At the crystal optics for second-harmonic generation (r2SCAN's bands, shifted to HSE06's gap) level, BONH2 (space group Cc) (wavelength: 1064) shows a birefringence at 1064 nm of 0.011.